formula	space group	system	method	remark	result
SnMgO2	P4mm	-	PBE+D3(BJ)	-	density 4.248 g/cm³; mean distance to the nearest neighbour 2.057 Å; lattice constant a 3.864 Å; lattice constant c 4.581 Å; mean distance from the Mg site to its 4 nearest neighbours 2.003 Å
PAsO₄	Pnma	-1.6% biaxial strain in the (001) plane	r2SCAN+rVV10	doubtful	hole mass (harmonic mean over directions) 2.913 m_e
Hf₃P₂S₃	P-62m	-	PBE	-	lattice constant a 7.113 Å; lattice constant c 3.566 Å; density 7.372 g/cm³; mean distance to the nearest neighbour 2.568 Å; shortest distance from Hf to its first shell of neighbours 2.488 Å; longest distance from Hf to its first shell of neighbours 2.809 Å
Mg₂TiGeO₆	R3	+2.4% biaxial strain in the (0001) plane	MACE-MPA-0+D3(BJ) (machine-learned potential)	-	energy relative to the unstrained cell 14.35 meV/atom; mean in-plane stress, positive in tension 9.246 GPa